Computed values

DFT (LDA) run on Al₂BP₂As (P3m1), -0.5% equibiaxial strain in (0001) finished: V/N = 17.8 Å³ per atom